DFT results

hexagonal Al3 Co1 Pt2 Ti3 (space group P-62m, No. 189)
functional: r2SCAN
calculated density: 8.266 g/cm³
nearest-neighbor distance averaged over all atoms: 2.547 Å
cell length a: 6.967 Å
unit cell dimension c: 3.219 Å
average of the 11 shortest interatomic distances from the Pt site: 2.775 Å